- AlN: AlN with 2 C and 1 H added, structure 834f3e: our DFT code (PBEsol) energy from the start -3.60 eV
- rock-salt LaSb in Fm-3m: r2SCAN density 6.12 g/cm³, energy above competing phases -291 meV/atom, cohesive energy 4.77 eV/atom, states at Fermi level 0.06 per eV per atom; vs lab value: cohesive energy = 913 kJ/mol, or 4.73 eV per atom (heats of formation)
- 3C-SiC, doped with 10^17.5 cm⁻³ Al, grown at 1800 °C with anion share 0.5 and 10^−1 bar of hydrogen, annealed at 1200 °C: VASP (PBEsol with hybrid band edges) (remark: hydrogen from H2 or its compound with the anion, whichever gives it the lower chemical potential) log10 of the holes per cm³ 17.45, acceptor level 0.0839 eV, supersaturation -1.13 eV
- La2Ti2O7 in Fd-3m: LDA magnetic moment 0.0 μB per atom